hybrid DFT (HSE06) run on ZrO₂ in the monoclinic P21/c structure, Sn content 6.25% of cation sites, uncompensated oxygen-vacancy content 1.56% of oxygen sites, zero stress, one Zr₃₀Sn₂O₆₃ special quasirandom structure (SQS) (remark: not checked against measurements) finished: min(a_pc, b_pc, c_pc) = 5.140 Å, intermediate edge length of the pseudocubic cell = 5.197 Å, longest pseudocubic lattice constant = 5.333 Å
RPBE run on Co substituting for Si at the coincidence interface of Si-terminated CoSi2(111) with Si-terminated 3C-SiC(111), one antisite atom per 1.10 nm², matched at 9:13 surface cells, rotated by 13.9°, SiC strained by 1.5% and 1.5% (remark: not checked against measurements; an idealized interface, with no sites tried inside the SiC) finished: min E_seg vs. substitutional solute in bulk CoSi₂ (E_seg < 0: segregation favored) = -0.21 eV